Computed values

PtGeTe (P213), carriers: holes | PBEsol, with HSE06's band energies | absolute value of the Seebeck coefficient S at p = 10¹⁸ cm⁻³ (p-type, same model) 450 μV K⁻¹ | m*$_{DOS}$,h (HSE06 bands) 1.05 m0